First-principles data

Crystal; Space group; Method; Result
KRb3H4; Pm-3m; PBEsol; "density 2.476 g/cm³; mean distance to the nearest neighbour 2.928 Å; lattice constant a 5.857 Å; mean distance from Rb to its 6 nearest neighbours 2.928 Å; mean distance from K to its 6 nearest neighbours 2.928 Å"
trigonal OSZn2; P3m1; PBEsol; "density 4.854 g/cm³; mean distance to the nearest neighbour 2.062 Å; mean distance from O to its 4 nearest neighbours 2.057 Å; mean distance from S to its 4 nearest neighbours 2.258 Å"
MgZn2O3; Ama2; PBE; "density 3.737 g/cm³; mean distance to the nearest neighbour 1.990 Å; lattice constant a 5.673 Å; lattice constant b 7.998 Å; lattice constant c 7.954 Å; mean distance from Mg to its 4 nearest neighbours 1.986 Å"
rhombohedral AlInO3; R32; PBE; "density 5.777 g/cm³; mean distance to the nearest neighbour 1.991 Å; lattice constant a 5.240 Å; lattice constant c 13.76 Å; mean distance from In to its 6 nearest neighbours 2.205 Å"
orthorhombic BiInNi6SbSn; Pmm2; PBEsol; "density 9.818 g/cm³; mean distance to the nearest neighbour 2.489 Å; lattice constant a 4.186 Å; lattice constant b 5.120 Å; lattice constant c 7.232 Å; mean distance from In to its 8 nearest neighbours 2.684 Å"
Cd3S2Se; C2/m; r2SCAN; "density 6.255 g/cm³; mean distance to the nearest neighbour 2.722 Å; lattice constant a 17.07 Å; lattice constant b 3.914 Å; lattice constant c 7.840 Å; β of the conventional cell 103.2 °"
Sr4Fe2NiPtO12; I4/mmm; PBE; "density 6.351 g/cm³; mean distance to the nearest neighbour 2.075 Å; lattice constant a 5.536 Å; lattice constant c 15.49 Å; mean distance from Ni to its 6 nearest neighbours 1.966 Å; mean distance from Pt to its 6 nearest neighbours 1.985 Å"
cubic BIn3N4; P-43m; PBEsol; "density 6.881 g/cm³; mean distance to the nearest neighbour 1.829 Å; lattice constant a 4.630 Å; mean distance from B to its 4 nearest neighbours 1.632 Å; mean distance from In to its 4 nearest neighbours 2.158 Å"